Calculated properties

conversion of surface-bound HCHO to surface-bound HCO and one H adatom on Mo(110) with acac preadsorbed at an areal density of 2.3 nm⁻², 1.75 nm² cell, acac: acetylacetonate; r2SCAN+rVV10//rev-vdW-DF2 (remark: not checked against measurements; the layer rearranges into a higher form than its reference, and a lower one may exist; the layer has a lower arrangement that the search missed); ΔE of reaction with adsorbates at infinite separation -0.33 eV
the reaction Al(C2H5)2(dmap)* → Al(C2H5)(dmap)* + C2H5* on Al-terminated Ni2Al3(10-11), dmap: 1-dimethylamino-2-propoxide; RPBE//rev-vdW-DF2 (remark: this method puts whole depositions too far uphill); ΔE of reaction with adsorbates at infinite separation -0.89 eV
ZnSnO3 in the amorphous state, reaction Zn-O + NH3 → Zn-NH2 + H-O of one molecule with one Zn-O bond, one representative bond of length 2.09 Å between the attacked Zn (bound to 4 O) and the departing O (bound to 2 Sn and 1 Zn, at 95° and 140° to the bond); PBE0-D3(BJ) on r2SCAN+rVV10 geometries (remark: the same calculation in r2SCAN+rVV10 missed its lab check on reaction energies; a learned potential made the glass; other bonds change too; the search is unsure in glasses with a metal); reaction energy relative to the gas-phase molecule and the pristine glass (negative = exothermic) 1.03 eV
non-crystalline SiO2 with 1 mol of OH per 6 mol of Si (simulation cell Si36O75H6), reaction Si-O + CH3OH → Si-OCH3 + H-O of one molecule with one Si-O bond, lowest among the bonds of this kind examined; rev-vdW-DF2 on r2SCAN+rVV10 geometries (remark: the same calculation in r2SCAN+rVV10 missed its lab check on reaction energies; the glass is a bond-switching model); reaction energy relative to the gas-phase molecule and the pristine glass (negative = exothermic) -0.71 eV
*Rh(CH2CHCH2) + *O → *Rh(CH2CHCH) + *OH on Rh(100); RPBE//rev-vdW-DF2 (remark: this method puts whole depositions too far uphill); ΔE of reaction with adsorbates at infinite separation -0.24 eV
decomposition of SiHBr3* into SiHBr2* and Br* over the Mo/Si-terminated (110) facet of MoSi2 in its tetragonal phase; rev-vdW-DF2 (remark: not checked against measurements); ΔE of reaction with adsorbates at infinite separation -0.41 eV
the reaction Ir(hfac)* + O* → Ir(CF3C(O)CC(CF3)O)* + OH* on Ir(100), hfac: hexafluoroacetylacetonate; optB88-vdW//rev-vdW-DF2 (remark: this method puts whole depositions too far uphill); ΔE of reaction with adsorbates at infinite separation -0.33 eV
H2* → 2 H* on Al-terminated Al3Ta(110) with 2.9 I atoms per nm² preadsorbed, A = 1.4 nm²; rev-vdW-DF2 (remark: not checked against measurements); ΔE of reaction with adsorbates at infinite separation -0.54 eV
the reaction HfH(NH)* → HfH* + NH* on Hf/N-terminated HfN(100); RPBE//rev-vdW-DF2 (remark: this method puts whole depositions too far uphill); ΔE of reaction with adsorbates at infinite separation 2.02 eV
reaction Ti(N(CH3)2)2Cl2* + SiI3* → Ti(N(CH3)2)2Cl* + SiClI3* on Si-terminated C49-TiSi2(021) (axes a < c < b); r2SCAN+rVV10//rev-vdW-DF2 (remark: this method puts whole depositions too far uphill; the surface itself rearranges; an adsorbate has partly split); ΔE of reaction with adsorbates at infinite separation 1.22 eV
fluorinated monoclinic ZrO2(-111) surface at a F coverage of 18.0 nm⁻², ligand transfer F* + BCl3 → Cl* + BFCl2, which hands Cl to a top Zr atom (originally bonded to 5 F and 3 O; already with 1 Cl in place of as many F), cell area 1.33 nm²; HSE06-D3(BJ)//r2SCAN+rVV10 (remark: not checked against measurements; a surface atom is also pulled from its site; the product has a lower form; the starting surface has a lower form; the surface is metastable, as it has a lower form); energy of reaction between the separated reactants and the separated products 0.12 eV; energy to desorb the gaseous product 0.39 eV
surface step SiH3CH3* → CH3* + SiH3* on Si-terminated tetragonal WSi2(112) with a preadsorbed W coverage of 18.5 nm⁻², A = 1.24 nm²; optB88-vdW//rev-vdW-DF2 (remark: not checked against measurements; an adsorbed state may be short-lived; it may split as it lands; the layer is metastable); ΔE of reaction with adsorbates at infinite separation -0.83 eV
the reaction Ti(CH3)Cl3* + AlCl3* → Ti(CH3)Cl2* + AlCl4* on Al-terminated Al3Ti(110); r2SCAN+rVV10//rev-vdW-DF2 (remark: this method puts whole depositions too far uphill; may include the slab's own magnetism); ΔE of reaction with adsorbates at infinite separation 0.66 eV
α-cristobalite SiO2(101) with 4.9 single silanols per nm², etch step (*O)SiF3 + HF(g) + NH3(g) → *OH + NH3(g) + SiF4(g) (HF breaking the last Si-O back bond, with NH3 as the proton's relay), 1.63 nm² cell; r2SCAN+rVV10 (remark: not checked against measurements); net energy change from isolated reactants to isolated products 0.05 eV; net energy change from separated reactants to separated products at the best site located -0.03 eV; ΔE (separated reactants → adsorbed products) -1.16 eV; total desorption energy of the two gaseous products 1.21 eV
hydroxylated monoclinic HfO2(-111) with 2.3 terminal and 2.3 bridging OH/nm², reaction O-H* + O-Hf(OtBu)3* → (O)2Hf(OtBu)2* + tBuOH (later ligand exchange; following O-H* + Hf(OtBu)4 → O-Hf(OtBu)3* + tBuOH; the grafted Hf is bonded to two O of the surface), surface supercell of 1.31 nm²; HSE06-D3(BJ)//r2SCAN+rVV10 (remark: not checked against measurements; may be largely strain); ΔE_r to the adsorbed product state, prior to desorption 1.26 eV
La2Si2O7 in the amorphous state, reaction La-O + CH3OH → La-OCH3 + H-O of one molecule with one La-O bond, lowest among the bonds of this kind examined; PBE0-D3(BJ) on r2SCAN+rVV10 geometries (remark: the same calculation in r2SCAN+rVV10 missed its lab check on reaction energies; a learned potential made the glass; the search is unsure in glasses with a metal; the attacked bond doesn't fully break); reaction energy relative to the gas-phase molecule and the pristine glass (negative = exothermic) -1.03 eV